Calculated properties

Task: estimate the optB88-vdW on rev-vdW-DF2 geometries result for an ordered monolayer of the phosphonic acid C11H26NO3P (R-PO(OH)2 → RPO3H* + H*, R = 11-aminoundecyl, H* on a surface anion) on bare TiO2(110) in the rutile structure (2.61 molecules/nm², 1 per cell) (remark: not checked against measurements; sensitive to the slab's thickness).
Answer: reaction energy per molecule relative to the uncoated surface and gas-phase molecules (negative = favorable) -4.01 eV

Task: estimate the r²SCAN+rVV10 on rev-vdW-DF2 geometries result for an ordered monolayer of the thiol C11H24OS (R-SH → RS* + ½ H2, R = 11-hydroxyundecyl) on pristine NiAl(110) (4.33 molecules/nm², 1 per cell) (remark: not checked against measurements).
Answer: reaction energy per molecule relative to the uncoated surface and gas-phase molecules (negative = favorable) -2.18 eV and work function of the bare surface 4.90 eV

Q: What does r²SCAN+rVV10 on rev-vdW-DF2 geometries give for an ordered monolayer of the carboxylic acid C12H22O2 (R-COOH → RCOO* + ½ H2, R = undec-10-enyl) on clean Cu(100) (4.51 molecules/nm², 2 per cell) (remark: not checked against measurements)?
A: The reaction energy per molecule relative to the uncoated surface and gas-phase molecules (negative = favorable) is -2.01 eV and the work function of the bare surface is 4.65 eV.

Task: estimate the BEEF-vdW on rev-vdW-DF2 geometries result for an ordered monolayer of the alkyne C6H10 (R-C≡CH → RCC* + ½ H2, R = butyl) on clean Pt(111) (5 molecules/nm², 1 per cell) (remark: not checked against measurements).
Answer: reaction energy per molecule relative to the uncoated surface and gas-phase molecules (negative = favorable) -0.80 eV and work function of the bare surface 5.92 eV